Crystal; Space group; Theory; Average electron effective mass [m_e]
Sr4N2HI; R-3m; r2SCAN; 0.74
ordered Mg0.25Hg0.25Zn0.5Se; P3m1; BEEF-vdW; 0.06